initially bare α-MoO3(010) with 10.8 × 10¹⁴ O atoms/cm² each replaced by 2 F, periodic surface cell, 1.29 nm² in area by HSE06//r2SCAN+rVV10 (remark: a rebuilt layer, which a real surface needn't reach; the slab may be too thin) → change in the vacuum level from the unmodified surface, with potentials aligned deep in the slab -1.45 eV
BBr3 in the solid state, crystalline molecular solid, P63/m symmetry, primitive-cell Z = 2 by r2SCAN+rVV10//rev-vdW-DF2 (remark: the same calculation in rev-vdW-DF2 missed its lab check on differences between like compounds) → sublimation energy excluding zero-point and thermal contributions 50.3 kJ mol⁻¹, ΔH_sub(298 K) 45.5 kJ mol⁻¹